{"compound": "LuY₃Ba₄O₁₀", "space_group": "No. 8", "method": "r2SCAN", "shortest Ba–neighbor distance in the first coordination shell [Å]": 2.641, "maximum distance from Ba to its first-shell neighbors [Å]": 2.958}
{"compound": "rhombohedral barium bismuthate", "space_group": "No. 148", "system": "(112̄0)-plane biaxial strain: +1.5%", "method": "r2SCAN", "remark": "doubtful: two programs disagree under PBEsol", "shortest Ba–neighbor distance in the first coordination shell [Å]": 2.728}
{"compound": "CuBaBSe₃", "space_group": "No. 12", "method": "HSE06", "shortest Ba–neighbor distance in the first coordination shell [Å]": 3.321, "maximum distance from Ba to its first-shell neighbors [Å]": 4.172}
{"compound": "rhombohedral BiBa₂SbO₆", "system": "(0001)-plane biaxial strain: +1%", "method": "r2SCAN", "remark": "doubtful: two programs disagree under PBEsol", "shortest Ba–neighbor distance in the first coordination shell [Å]": 2.785, "maximum distance from Ba to its first-shell neighbors [Å]": 2.785}
{"compound": "Ba2V3O9", "space_group": "P21", "method": "r2SCAN", "shortest Ba–neighbor distance in the first coordination shell [Å]": 2.625, "maximum distance from Ba to its first-shell neighbors [Å]": 3.191}
{"compound": "K2NiF4-type ZrBa₂O₄", "system": "strained +2.25% in shear between [110] and [001]", "method": "HSE06", "remark": "doubtful: two programs disagree under PBEsol", "shortest Ba–neighbor distance in the first coordination shell [Å]": 2.623}
{"compound": "palmierite-type Ba3Nb2O8", "space_group": "R-3m", "system": "-3% biaxial strain in the (10-10) plane", "method": "r2SCAN", "remark": "doubtful: two programs disagree under PBEsol", "shortest Ba–neighbor distance in the first coordination shell [Å]": 2.494}